transition-state theory on CCSD(T)//PBE0-D3(BJ) predicts that the gas-phase reaction HfCp2(NMe2)2 → HfCp2H(NMe2) + MeN=CH2 (remark: not checked against measurements) has a log10 of the high-pressure rate constant in s⁻¹ (200 °C) of -11.4, a log10 of the high-pressure rate constant in s⁻¹ (300 °C) of -7.2 and a log10 of the high-pressure rate constant in s⁻¹ (400 °C) of -4.2.
transition-state theory on CCSD(T)//PBE0-D3(BJ) gives the gas-phase reaction SiMe3(O2CH) → SiHMe3 + CO2 (remark: not checked against measurements) a log10 of the high-pressure rate constant in s⁻¹ (200 °C) of -13.9, a log10 of the high-pressure rate constant in s⁻¹ (300 °C) of -9.2 and a log10 of the high-pressure rate constant in s⁻¹ (400 °C) of -5.9.
transition-state theory on ωB97M-V//PBE0-D3(BJ) gives the gas-phase reaction Nb(NtBu)(OiPr)3 → Nb(NtBu)(OH)(OiPr)2 + propene (remark: not checked against measurements) a log10 of the high-pressure rate constant in s⁻¹ (200 °C) of -15.0, a log10 of the high-pressure rate constant in s⁻¹ (300 °C) of -9.9 and a log10 of the high-pressure rate constant in s⁻¹ (400 °C) of -6.3.
transition-state theory on CCSD(T)//PBE0-D3(BJ) predicts that the gas-phase reaction PH2(NEtMe) → PH2(NHMe) + C2H4 (remark: not checked against measurements) has a log10 of the high-pressure rate constant in s⁻¹ (200 °C) of -18.6, a log10 of the high-pressure rate constant in s⁻¹ (300 °C) of -13.0 and a log10 of the high-pressure rate constant in s⁻¹ (400 °C) of -9.1.
transition-state theory on PBE0-D3(BJ)//ωB97M-V predicts that the gas-phase reaction W(OEt)5 → W(OH)(OEt)4 + C2H4 (remark: not checked against measurements) has a log10 of the high-pressure rate constant in s⁻¹ (200 °C) of -13.3, a log10 of the high-pressure rate constant in s⁻¹ (300 °C) of -8.6 and a log10 of the high-pressure rate constant in s⁻¹ (400 °C) of -5.3.
transition-state theory on ωB97M-V gives the gas-phase reaction In(OEt) → InH + MeCHO (remark: not checked against measurements; the saddle lies below the separated products) a log10 of the high-pressure rate constant in s⁻¹ (200 °C) of -0.9, a log10 of the high-pressure rate constant in s⁻¹ (300 °C) of 1.7 and a log10 of the high-pressure rate constant in s⁻¹ (400 °C) of 3.5.
transition-state theory on ωB97M-V//PBE0-D3(BJ) gives the gas-phase reaction Nb(NtBu)(NEt2)3 → Nb(NtBu)(NHEt)(NEt2)2 + C2H4 (remark: not checked against measurements) a log10 of the high-pressure rate constant in s⁻¹ (200 °C) of -16.9, a log10 of the high-pressure rate constant in s⁻¹ (300 °C) of -11.6 and a log10 of the high-pressure rate constant in s⁻¹ (400 °C) of -7.8.
transition-state theory on ωB97M(2)//PBE0-D3(BJ) gives the gas-phase reaction Ta(NEtMe)5 → TaH(NEtMe)4 + MeN=CHMe (remark: not checked against measurements) a log10 of the high-pressure rate constant in s⁻¹ (200 °C) of -4.6, a log10 of the high-pressure rate constant in s⁻¹ (300 °C) of -1.5 and a log10 of the high-pressure rate constant in s⁻¹ (400 °C) of 0.7.
transition-state theory on r²SCAN-D4//PBE0-D3(BJ) gives the gas-phase reaction HfCl3(NHEt) → HfHCl3 + HN=CHMe (remark: not checked against measurements; the saddle lies below the separated products) a log10 of the high-pressure rate constant in s⁻¹ (200 °C) of -6.7, a log10 of the high-pressure rate constant in s⁻¹ (300 °C) of -2.3 and a log10 of the high-pressure rate constant in s⁻¹ (400 °C) of 0.0.
transition-state theory on ωB97M(2)//PBE0-D3(BJ) gives the gas-phase reaction SnH3(OEt) → SnH3(OH) + C2H4 (remark: not checked against measurements) a log10 of the high-pressure rate constant in s⁻¹ (200 °C) of -14.8, a log10 of the high-pressure rate constant in s⁻¹ (300 °C) of -9.7 and a log10 of the high-pressure rate constant in s⁻¹ (400 °C) of -6.2.
transition-state theory on r²SCAN-D4//PBE0-D3(BJ) predicts that the gas-phase reaction Ti(C5Me5)(OMe)3 → Ti(C5Me5)H(OMe)2 + HCHO (remark: not checked against measurements; the saddle lies below the separated products) has a log10 of the high-pressure rate constant in s⁻¹ (200 °C) of -11.5, a log10 of the high-pressure rate constant in s⁻¹ (300 °C) of -7.2 and a log10 of the high-pressure rate constant in s⁻¹ (400 °C) of -4.2.
transition-state theory on ωB97M(2)//PBE0-D3(BJ) predicts that the gas-phase reaction LaEt3 → LaHEt2 + C2H4 (remark: not checked against measurements; the saddle lies below the separated products) has a log10 of the high-pressure rate constant in s⁻¹ (200 °C) of 3.9, a log10 of the high-pressure rate constant in s⁻¹ (300 °C) of 5.6 and a log10 of the high-pressure rate constant in s⁻¹ (400 °C) of 6.8.